O vacancy with 2 N in place of 2 O beside it near the interface of Al2O3 on As-terminated In0.5Ga0.5As(001), 1.0 Å inside the amorphous Al2O3 layer from interface 1, the top As-terminated (001) In0.5Ga0.5As face
functional: TASK
remark: one site in one model; a metastable level in HSE06; includes a wider rearrangement of the stack; the same calculation in HSE06 missed its lab check
transition level above valence band of In0.5Ga0.5As (-1/-2): 0.29 eV